Formula & System & Functional & Remark & Result \\
\hline
attack by the O atom of aqueous NH$_2$OH on SnO$_2$ (modeled by the Sn(OH)$_3$-OSn(OH)$_3$ cluster) with rupture of the Sn–O bond & 3 added explicit waters, c(etchant) = 1 mol/L, via initial addition of the new group to the metal & ωB97M-V/C-PCM//B3LYP-D4 & this method missed its lab check; no saddle was found, so a constrained structure stands in for it; includes the metal's uptake of water; the metal may hold too few waters; forms with a further bridge, which can be much lower, were left out & Gibbs free energy of the fourth transition state (Sn-O bond cleavage) relative to the separated reactants at 25 °C -54.4 kJ mol⁻¹ \\
freestanding ZrO$_2$ membrane with (101) faces and 8 cation layers, derived from the polar oIII polymorph (Pca2_1) & polar axis c, with 1 × (3 O replaced by 2 N) on each face per 37 Å² cell, faces named by its polarization as cut & r2SCAN+rVV10 & not checked against measurements; the film left that phase as it relaxed, and what it became depends on the search & cation sublattice layer spacing L1–L2 (L1 at the positive face of the polarization P) 1.362 Å; cation sublattice layer spacing L2–L3 (L1 at the positive face of the polarization P) 2.100 Å; cation sublattice layer spacing L3–L4 (L1 at the positive face of the polarization P) 1.622 Å; cation sublattice layer spacing L4–L5 (L1 at the positive face of the polarization P) 2.040 Å; cation sublattice layer spacing L5–L6 (L1 at the positive face of the polarization P) 1.637 Å; cation sublattice layer spacing L6–L7 (L1 at the positive face of the polarization P) 2.088 Å \\